DFT results

Task: estimate the RPBE on r²SCAN geometries result for a Na atom occupying a Ti lattice site in TiC (titanium carbide) (Fm-3m) (remark: not checked against measurements).
Answer: Na impurity formation energy, referenced to bulk Na and bulk Ti 7.62 eV

Q: What does PBEsol on r²SCAN geometries give for a Nb atom occupying a Si lattice site in NiSi2 (nickel disilicide) (Fm-3m) (remark: not checked against measurements)?
A: The Nb impurity formation energy, referenced to bulk Nb and bulk Si is 0.83 eV.